Compound & Symmetry & Case & Functional & Remark & Result \\
\hline
tungsten (W) & Im$\bar{3}$m & freestanding (100) thin film (t = 0.48 nm), 3 ML, T = 300 K, I ∥ [011] & PBEsol + non-self-consistent spin-orbit coupling on rescaled r2SCAN geometries & not checked against measurements; functionals differ widely on its moments; run without spin, though it may be magnetic & ballistic conductance per width G/W at -0.2 eV relative to the Fermi level 8.04 G₀/nm; ballistic conductance per width G/W at -0.1 eV relative to the Fermi level 8.25 G₀/nm; ballistic conductance per width G/W at +0.1 eV relative to the Fermi level 9.35 G₀/nm; ballistic conductance per width G/W at +0.2 eV relative to the Fermi level 9.36 G₀/nm \\
Ba-alloyed SrTiO$_3$ perovskite with 3 Ba on the Sr sublattice per 4 formula units & - & lowest arrangement found, (001) film clamped to the lattice of SrVO3, space group P4mm, pseudocubic axes a ≤ b & PBEsol on r2SCAN+rVV10 geometries & this method missed its lab check; functionals give different forms of the perovskite cell; for one orientation of the dopants & aa component of the electronic dielectric tensor 6.04; electronic dielectric constant ε$_∞$ along b 6.04; ε$_∞$ along c 5.05 \\